Computed values

r2SCAN gives zinc incorporated on the magnesium sublattice (site 1 of 2) in tetragonal Mg3CrPt12 [P4/mmm] (1 of 6 replaced) a D(E) averaged from about 0.4 eV below to about 0.4 eV above EF of 0.811 states/eV per atom, a spin polarization P close to the Fermi level of 12.16 %, a net spin magnetisation per cell of 5.262 μB and a maximum local spin moment of 3.126 μB.
PET-MAD-S 1.6 (machine-learned potential) predicts that a neutral Si-on-Ge antisite in Si2GeSn [I212121] (32-atom cell, from the pure elements) has a defect formation enthalpy ΔHf of 0.14 eV.
LDA gives the (11-20) surface of La2ZnVO6 [R-3] (5.6 Å film) an electron affinity χ of 3.29 eV.
HSE12s predicts that the (110) surface plane of B2 VTc (6.3-Å-thick slab) has a calculated energy band gap of 0.00 eV.
r2SCAN predicts that a neutral Ti vacancy in ZrTiCu2Si4 [P4mm] (32-atom cell, from the pure elements) has a defect formation enthalpy ΔHf of 3.82 eV.
PBEsol predicts that CsSnTe2S [P-1] (remark: doubtful) has an ε∞ (isotropic average) of 10.66 and a long-wavelength index of refraction (isotropic average) of 3.265.
MS1 gives a 2D sheet of monoclinic TaNi2Te3 [P2_1/m] (thickness of 2 layers) a D(E) averaged from about 0.2 eV below to about 0.2 eV above EF of 0.418 states/eV per atom.
r2SCAN predicts that orthorhombic Ti2TaMoAl8 [Pmm2] has a D(E) averaged from about 0.4 eV below to about 0.4 eV above EF of 0.487 states/eV per atom.
HSE06 gives a neutral Ta vacancy in Ti5TaAl2C4 [P-3m1] (48-atom cell) a D(E) averaged from about 0.4 eV below to about 0.4 eV above EF of 0.206 states/eV per atom.
optB88-vdW gives MgAg2SiTe2S2 [C2] a CBM effective mass of 0.16 mₑ.
PET-OMat-S (machine-learned potential) predicts that platinum incorporated on the palladium sublattice (site 3 of 7) in orthorhombic Pd13Cu3 [Amm2] (1 of 26 replaced) has a ΔE_sub of -0.14 eV.
PBEsol gives a (001) film of Nb3WMo2 (about 14 Å thick ({110} on the underlying cubic axes)) an electron work function of 4.65 eV.